Computed values

With PBEsol, we obtain for HfTiNi2W2 [Imm2] an isotropic aggregate VS of 2.334 km s⁻¹ and a ΘD (elastic) of 315.9 K. Calculations on MgZn2Te3 [C2221] with PBEsol yield a computed band gap Eg of 1.51 eV.